Calculated properties

| Formula | Space group | Case | experiment | Functional | Remark | Result |
|---|---|---|---|---|---|---|
| C12H12Cl12 | P-1 | - | - | optPBE-vdW | doubtful | me* 2.75 m₀ |
| CdPb₂S₂Se | Immm, No. 71 | - | - | PET-MAD-S 1.6 (machine-learned potential) | - | mean atomic volume 25.3 Å^3/atom |
| Ti2Co3Al | R-3m | - | - | r2SCAN meta-GGA | - | elastic modulus C33 343.5 GPa; elastic modulus C44 84.04 GPa; Poisson's ratio (Hill) 0.275; vL (polycrystal) 7.200 km s⁻¹; vt (polycrystal) 4.014 km s⁻¹; Debye temperature from elastic constants 571.4 K |
| Co₂Mo₃NiSi₃ | P3m1, No. 156 | - | - | DFT (PBEsol) | - | density of electronic states g(E) within roughly 0.2 eV on either side of the Fermi level 0.607 states/eV per atom; polycrystalline shear modulus in the Voigt-Reuss-Hill approximation 32.40 GPa; VRH Young's modulus 92.35 GPa; elastic modulus C11 249.1 GPa; elastic modulus C12 197.5 GPa; elastic modulus C13 163.9 GPa |
| Li4MnPd5 | P4/mmm | - | - | r2SCAN meta-GGA | not the ground state; doubtful: two programs disagree under PBEsol | E_f -0.43 eV/atom |
| manganese ditelluride | R-3m, No. 166 | - | MnTe2 (Pa-3): density 6.15 g/cm³ (from lattice constant) | rev-vdW-DF2 | - | crystal density 6.787 g/cc; average nearest-neighbor distance 2.664 angstrom; a 3.766 angstrom; lattice parameter c 37.07 angstrom; ⟨dNN⟩ (Te site, 3-fold coordination) 2.666 angstrom |
| Al₃NiPd₂Zr₃ | P-62m, No. 189 | +0.5% uniaxial strain along [11-20] | - | SevenNet-0 (machine-learned potential) | doubtful: it relaxed to a cell whose proportions differ from the given one's by over 8% | mean atomic volume 17.4 Å^3/atom |
| AsC₂Mn₄Si | P-6m2, No. 187 | - | - | DFT (PBEsol) | not the ground state; without LO-TO splitting | maximum zone-center phonon frequency (no LO-TO splitting) 627 cm^-1 |
| C₄₀H₆₀N₂O₆ | P-1, No. 2 | - | - | PET-OMAD-S+D3(BJ) (machine-learned potential) | doubtful: the cell isn't fully relaxed | frequency of the lowest Γ-point optical mode (negative values denote imaginary frequencies) 27.03 cm^-1 |
| SiSn₃ | I-42d, No. 122 | - | - | DFT (PBEsol) | doubtful: the k-mesh, or the interpolation on it, may be too coarse | density of electronic states g(E) within roughly 0.2 eV on either side of the Fermi level 0.501 states/eV per atom |
| Al₃Ti₂Zn₃ | Pmmm, No. 47 | - | - | DFT (PBEsol) | - | E_f -0.38 eV/atom |
| NiGe2 | C2/m | - | - | DFT (PBEsol) | - | mean atomic volume 14.8 Å^3/atom |
| Cr₆Ga₆Mn | Immm, No. 71 | - | - | DFT-LDA | doubtful: it includes the strain energy of another functional's geometry | E_f 0.10 eV/atom |
| V2GaC | P63/mmc | -2.4% biaxial strain in the (10-10) plane | - | PBEsol+DMFT | - | largest long-lived d-shell local moment in the paramagnetic state 0.147 Bohr magnetons; largest instantaneous d-shell moment m_inst 1.785 Bohr magnetons; mass enhancement m*/m 1.202 |
| CoIr₉Ru₂ | P4/mmm, No. 123 | -2.4% biaxial strain in the (001) plane | - | r2SCAN meta-GGA | doubtful | maximum local spin moment 1.952 Bohr magnetons |
| Ni2V2O7 | C2/c | - | - | HSE06 hybrid DFT | not the ground state | E_f -2.11 eV/atom |